Calculated properties

Ca2Pd9B6 in P6/mmm
functional: PBE
density: 7.29 g/cm³
energy above competing phases: 166 meV/atom
cohesive energy: 4.68 eV/atom
states at Fermi level: 0.26 per eV per atom

Mn3F8 in P-1
functional: r2SCAN+U
density: 3.56 g/cm³
energy above competing phases: 16 meV/atom

Cs7Fe3O8 in P1
functional: r2SCAN+rVV10
density: 4.98 g/cm³
energy above competing phases: 50 meV/atom
cohesive energy: 4.00 eV/atom

NaClO4·H2O in C2/c
functional: r2SCAN+rVV10
density: 2.22 g/cm³
energy above competing phases: 40 meV/atom
cohesive energy: 3.20 eV/atom
experiment: NaClO4(H2O)1 (phase not stated): density 2.02 g/cm³ (hexagonal)

Pb2Lu2O7 in Fd-3m
functional: r²SCAN
density: 9.89 g/cm³
cohesive energy: 5.36 eV/atom

Mg13Ni4Sn in Immm
functional: r²SCAN
density: 3.24 g/cm³
cohesive energy: 2.53 eV/atom
states at Fermi level: 0.438 per eV per atom

Zr7As3 in P6_3mc, ISPIN = 1
functional: PBE
density: 6.94 g/cm³
cohesive energy: 6.02 eV/atom
states at Fermi level: 0.97 per eV per atom

Tl2ZnSiSe4 in I-42m
functional: r2SCAN+rVV10
density: 6.67 g/cm³
energy above competing phases: 6 meV/atom
cohesive energy: 3.36 eV/atom